With PBEsol+SOC, we obtain for a thin film exposing the (001) face of AgHf (≈13 Å thick, Hf → Ti substitution at the outermost Hf sites) a density of states N(E) averaged over approximately EF ± 0.2 eV of 0.737 states/eV per atom, a largest local spin magnetic moment μ_spin of 0.985 Bohr magnetons and a highest atom-resolved orbital moment mL in absolute value of 0.018 Bohr magnetons.
Calculations on the (100) surface of Sc2MnGe2 (P4/mbm) (9.8 Å film) with DFT-HSE06 (remark: not the ground state) yield a density of states N(E) averaged over approximately EF ± 0.2 eV of 0.366 states/eV per atom, a DOS spin polarization near EF of 14.79 % and a largest local spin magnetic moment μ_spin of 4.427 Bohr magnetons.
Calculations on the (001) YCa8 surface (No. 139) (thickness t = 5.4 Å) with DFT-PBEsol (remark: doubtful) yield a density of states N(E) averaged over approximately EF ± 0.2 eV of 1.532 states/eV per atom.
Calculations on the (110) Mo3WTa2N4 surface (No. 99) (thickness t = 8.5 Å) with HSEsol yield a density of states N(E) averaged over approximately EF ± 0.2 eV of 0.268 states/eV per atom.
Calculations on a thin film exposing the (100) face of PtCo2Mo (≈7 Å thick, Co → Rh substitution at the outermost Co sites) with DFT-PBEsol yield a density of states N(E) averaged over approximately EF ± 0.2 eV of 1.203 states/eV per atom, a DOS spin polarization near EF of -14.26 % and a largest local spin magnetic moment μ_spin of 1.016 Bohr magnetons.
Calculations on Mo2WGe4Si2 (No. 42) with r2SCAN+SOC yield a density of states N(E) averaged over approximately EF ± 0.2 eV of 0.112 states/eV per atom.
With DFT-r2SCAN, we obtain for the (0001) surface of Cu3Sn (P63/mmc) (4.2 Å film) a density of states N(E) averaged over approximately EF ± 0.2 eV of 0.503 states/eV per atom.
With WC, we obtain for the (100) surface of HfRu2Si2 (I4/mmm) (6.1 Å film) a density of states N(E) averaged over approximately EF ± 0.2 eV of 0.613 states/eV per atom.
Calculations on the (010) AgSr4 surface (No. 43) (thickness t = 11.3 Å) with MS-PBEl yield a density of states N(E) averaged over approximately EF ± 0.2 eV of 0.986 states/eV per atom.
Calculations on the (001) ZnCuPd3 surface (No. 63) (thickness t = 8.1 Å) with rVV10 yield a density of states N(E) averaged over approximately EF ± 0.2 eV of 0.491 states/eV per atom.
Calculations on a (010) film of BaAg (about 10 Å thick) with BEEF-vdW yield a density of states N(E) averaged over approximately EF ± 0.2 eV of 0.718 states/eV per atom.
With HSE06+D3(BJ), we obtain for a 2D form of WTaS4 (No. 59) (1-layer slab) a density of states N(E) averaged over approximately EF ± 0.2 eV of 0.268 states/eV per atom.
Calculations on the (100) Pd2PtHf surface (No. 139) (thickness t = 4.0 Å) with rev-vdW-DF2 yield a density of states N(E) averaged over approximately EF ± 0.2 eV of 0.455 states/eV per atom.
With v2-sregTM, we obtain for the (110) MoV5 surface (No. 12) (thickness t = 11.0 Å) a density of states N(E) averaged over approximately EF ± 0.2 eV of 1.506 states/eV per atom.
Calculations on TiNbPdZn (P4mm) with HISS+SOC yield a density of states N(E) averaged over approximately EF ± 0.2 eV of 0.545 states/eV per atom and a mean Fermi velocity ⟨vF⟩ of 2.964 10⁵ m/s.
With DFT-PBEsol, we obtain for ZnAu2Hf (No. 225) a density of states N(E) averaged over approximately EF ± 0.2 eV of 0.408 states/eV per atom and a mean Fermi velocity ⟨vF⟩ of 7.267 10⁵ m/s.
Calculations on the (001) ScGe3 surface (No. 63) (thickness t = 9.5 Å) with DFT (LDA) yield a density of states N(E) averaged over approximately EF ± 0.2 eV of 0.494 states/eV per atom.
With DFT-HSE06, we obtain for the (100) ScGdGe surface (No. 139) (thickness t = 4.2 Å) (remark: doubtful) a density of states N(E) averaged over approximately EF ± 0.2 eV of 0.437 states/eV per atom and a DOS spin polarization near EF of 98.74 %.
With SOGGA, we obtain for the (001) alpha-Po surface (thickness t = 9.9 Å) a density of states N(E) averaged over approximately EF ± 0.2 eV of 0.672 states/eV per atom.
With HSE12s, we obtain for the (100) Sn2NiMg surface (No. 65) (thickness t = 6.9 Å) (remark: doubtful) a density of states N(E) averaged over approximately EF ± 0.2 eV of 0.529 states/eV per atom.
Calculations on NiPdGe2 (No. 11) with OFR2 yield a density of states N(E) averaged over approximately EF ± 0.2 eV of 0.343 states/eV per atom.
With r2SCAN+SOC, we obtain for the (101) InZn2Sc3 surface (No. 123) (thickness t = 9.5 Å) a density of states N(E) averaged over approximately EF ± 0.2 eV of 0.893 states/eV per atom.
Calculations on the (001) Ni7Pt5 surface (No. 12) (thickness t = 16.4 Å) with DFT-r2SCAN yield a density of states N(E) averaged over approximately EF ± 0.2 eV of 0.941 states/eV per atom, a DOS spin polarization near EF of -62.36 % and a largest local spin magnetic moment μ_spin of 1.087 Bohr magnetons.
With MS-PBEl, we obtain for the (100) CuBa2O3 surface (No. 71) (thickness t = 3.8 Å) (remark: doubtful) a density of states N(E) averaged over approximately EF ± 0.2 eV of 0.302 states/eV per atom.